First-principles data

| crystal | symmetry | case | theory | remark | formation energy [eV] |
|---|---|---|---|---|---|
| rhombohedral ordered Cd0.2Mg0.8Se0.2Te0.8 | R-3m | neutral Te vacancy (VTe) (next to 3 Cd and 3 Mg), 30-atom simulation cell, with respect to the elemental phases | rev-vdW-DF2 | doubtful: it includes the strain energy of another functional's geometry | 1.80 |
| BaPtZnGa | R3m | neutral Ga-on-Pt antisite, 32-atom cell, from the pure elements | PBE | doubtful: it includes the strain energy of another functional's geometry | 1.53 |
| trigonal ordered MoS0.75Se1.25 | P3m1 | neutral S vacancy (VS) (site 3 of 3), 36-atom simulation cell, with respect to the elemental phases | r²SCAN | doubtful: it includes the strain energy of another functional's geometry | 3.23 |
| TiNbSi4 | Amm2 | neutral Nb vacancy, 30-atom cell, from the pure elements | PET-OMat-S (machine-learned potential) | - | 2.38 |
| enargite-type Cu3PS4 | - | neutral Cu vacancy (VCu) (site 1 of 2), 32-atom simulation cell, with respect to the elemental phases | PBE | - | 0.41 |
| cubic NiVSi | F-43m | neutral vanadium vacancy (Vac_V), 24-atom simulation cell, with respect to the elemental phases | PBE | - | 0.26 |
| SiC | P63/mmc | neutral C vacancy, 36-atom cell, Si-rich | PBE | doubtful: it includes the strain energy of another functional's geometry | 2.08 |
| TaNbTiN3 | P3 | neutral Ta-on-Ti antisite, 36-atom cell, from the pure elements | PET-OMAD-S (machine-learned potential) | - | 0.60 |
| trigonal ordered MoSe1.5Te0.5 | P3m1 | neutral Te interstitial (Te_i), 24-atom simulation cell, with respect to the elemental phases | vdW-DF-cx | doubtful: it includes the strain energy of another functional's geometry | 4.33 |
| trigonal Nb2Ta2Sr2Ba3O15 | P3m1 | neutral Nb interstitial (Nb_i), 24-atom simulation cell, with respect to the elemental phases | r²SCAN | doubtful: it includes the strain energy of another functional's geometry | 2.61 |
| Mo4S5Te3 | P3m1 | neutral S vacancy (site 4 of 5), 36-atom cell, from the pure elements | r²SCAN | doubtful: it includes the strain energy of another functional's geometry | 3.37 |
| Mg2GeO4 | Fd-3m | neutral Ge vacancy, 28-atom cell, from the pure elements | r²SCAN | doubtful: the cell, or its vacuum, may be too small for this result | 12.80 |
| trigonal ordered W0.5Mo0.5SeTe | P3m1 | neutral Se vacancy (VSe) (next to 3 W), +2.25% biaxial (0001) strain, 24-atom supercell, elemental reference states | rev-vdW-DF2 | - | 3.54 |
| monoclinic SiO2 | C2 | neutral O vacancy (VO) (site 3 of 5), in the oxygen-rich limit, using a cell of 24 atoms | LDA | doubtful: it includes the strain energy of another functional's geometry | 6.34 |
| tetragonal Al4ThC4 | I4/m | neutral antisite Th on the Al sublattice (ThAl), 27-atom simulation cell, with respect to the elemental phases | PBEsol | - | 2.16 |
| tetragonal ZnCa2N2 | I4/mmm | neutral antisite Zn on the Ca sublattice (ZnCa), 25-atom simulation cell, with respect to the elemental phases | revPBE | doubtful: it includes the strain energy of another functional's geometry | 2.53 |